Crystal	Symmetry	System	Theory	Remark	Result	experiment
(111) PdRu3 surface	Pm-3m, cubic	film 8.7 angstroms in thickness	DFT-PBE	doubtful: it includes the strain energy of another functional's geometry	surface energy 2.1 J/m2	-
(010) ThReB4 surface	Cmmm, orthorhombic	film 4.8 angstroms in thickness	DFT-PBEsol	-	density of states within about 0.2 eV of the Fermi level 0.783 states/eV per atom	-
Th2Al	-	thin film exposing the (101) face, thickness ~9 Å, Ga replacing the outermost Al atoms	DFT-r2SCAN	-	density of states within about 0.2 eV of the Fermi level 1.067 states/eV per atom	-
(010) ordered Ga0.5Al0.5Sb surface	Pmc21, orthorhombic	film 7.5 angstroms in thickness	DFT-r2SCAN	-	calculated band gap 1.0 eV	-
(11-20) InGaPSb surface	P3m1, trigonal	film 4.2 angstroms in thickness	DFT (LDA)	-	calculated smallest direct gap 1.577 eV	-
GeHf2O6	C222, orthorhombic	substitutional N on the O site (NO) (next to 2 Hf), dopant: N, 16.7%	rSCAN	-	net spin moment of the cell 1 μB; largest spin moment on one atom 0.291 μB	-
TaSi2C2Sn	P3m1, trigonal	-	DFT-PBE	-	volume 14 Å³/atom	-
alpha-caesium chloride	-	-	DFT-PBE	-	energy of formation -2.2 eV/atom	formation enthalpy = -443 kJ/mol (298 K)
(001) WMo6 surface	C2/m, monoclinic	film 15.7 angstroms in thickness	EAM (force field)	-	surface energy 2.6 J/m2	-
Zn6P3Br2Cl	P31m	-	DFT (LDA)	-	volume 22 Å³/atom	-
MgZn3S3Te	P3m1, trigonal	neutral Mg-site vacancy (VMg), 32-atom simulation cell	DFT-PBEsol	doubtful	net spin moment of the cell 0.222 μB; largest spin moment on one atom 0.063 μB	-
CdZnO2	Pmc21	(010) surface, 12.0 Å film	DFT-PBEsol	-	electron affinity 5.2 eV	-
ordered Sn0.5Si0.5C	P-4m2, tetragonal	-	optB88-vdW	-	volume 13 Å³/atom	-
(10-11) Ta2VN3 surface	P-62m, hexagonal	film 4.8 angstroms in thickness	DFT (LDA)	-	ionization energy 4.3 eV	-
(11-20) In2AlNP2 surface	P3m1, trigonal	film 5.8 angstroms in thickness	PBEsol+D3(BJ)	-	ionization energy 5.0 eV	-
CdZnSe2	P3m1	(11-20) surface, 6.3 Å film	PET-OMAD-S (machine-learned potential)	-	surface energy 0.3 J/m2	-
PdNi	C2/m	(100) surface, 13.0 Å film	MACE-MPA-0 (machine-learned potential)	-	surface energy 1.6 J/m2	-
(001) FeTi2S4 surface	C2/m, monoclinic	film 10.1 angstroms in thickness	DFT-r2SCAN	-	work function 5.1 eV	-
Al3NPAs	P3m1	(11-20) surface, 5.5 Å film	HSEsol	-	ionization energy 5.8 eV	-
(11-20) ZrMoN2 surface	P-6m2, hexagonal	film 6.0 angstroms in thickness	DFT-PBEsol	-	density of states within about 0.2 eV of the Fermi level 0.918 states/eV per atom	-
LiCuS	P42/mmc, tetragonal	-	PBEsol+D3	-	volume 14 Å³/atom	-
Ta3WMo3	R3m, rhombohedral	substitutional Nb on the Ta site (NbTa) (site 3 of 3), -2.25% biaxial strain in the (0001) plane, 1/12 doping	rev-vdW-DF2	-	density of states within about 0.4 eV of the Fermi level 0.491 states/eV per atom	-
willemite-II trisilicon tetranitride	-	substitutional Al on the Si site (AlSi), 1 out of 12	PBE+D3(BJ)	doubtful: it includes the strain energy of another functional's geometry	substitution energy 1.0 eV	-
rutile zinc(II) fluoride	-	-	DFT-PBEsol	-	calculated smallest direct gap 3.353 eV	band gap = 7.0 eV
Lu2IrAgBi2	R3m, rhombohedral	substitutional Pt on the Ag site (PtAg), 1 out of 4	DFT-PBEsol	-	lattice constant a 4.666 Å; lattice constant c 22.85 Å; mean distance from the doped site to its 8 nearest neighbours 2.858 Å; change in volume per atom -0.787 %	-
TaNbCN	Imm2, orthorhombic	-	DFT-PBE	-	lattice constant a 3.006 Å; lattice constant b 11.50 Å; lattice constant c 5.205 Å; density 11.07 g/cm³; mean distance to the nearest neighbour 2.244 Å; shortest distance between two atoms 2.233 Å	-
SiGeN2O	P21	-	SevenNet-l3i5 (machine-learned potential)	-	energy of formation -1.1 eV/atom	-
(110) rock salt europous oxide surface	-	film 5.3 angstroms in thickness	DFT-PBEsol	-	work function 2.3 eV	EuO (Fm-3m): work function = 1.8 eV
(001) ordered W0.5Mo0.5Si2 surface	I41/amd, tetragonal	film 15.6 angstroms in thickness	MACE-MPA-0 (machine-learned potential)	-	surface energy 2.2 J/m2	-
SnSiGe2	P3m1	(11-20) surface, 4.2 Å film, hydrogen-capped	DFT-PBE	-	distance between the film's outermost nuclei other than H 2.173 Å; shortest distance between two atoms other than H 2.407 Å	-
ordered Ga0.8Al0.2As	Imm2, orthorhombic	neutral Cu in an interstitial position (Cu_i), 30-atom simulation cell	DFT-PBEsol	-	largest shift of a host atom 0.127 Å	-
Cs2PbO3	Cmcm, orthorhombic	neutral Cs self-interstitial (Cs_i), 36-atom simulation cell	DFT-PBEsol	-	largest shift of a host atom 1.138 Å	-